First-principles data

| Compound | System | Method | Remark | Longest Si–H bond in the adsorbed species [Å] | Si–Si bond distance in the adsorbate [Å] |
|---|---|---|---|---|---|
| Si₂H₆/PF₃-covered tetragonal MoSi₂(112) (Si-terminated, 4.0 PF₃/nm²) | supercell area of 1.24 nm² | rev-vdW-DF2 | the surface itself rearranges; the layer rearranges into a lower form than its reference; an adsorbed state may be short-lived; the layer has a lower arrangement that the search missed; the search may have missed a lower arrangement of the layer | 1.55 | 2.34 |
| Si₂H₆/TaSi₂(101̄2) (Si-terminated, Si precoverage 11.8 nm⁻²) | supercell area of 1.53 nm² | rev-vdW-DF2 | - | 1.50 | 2.35 |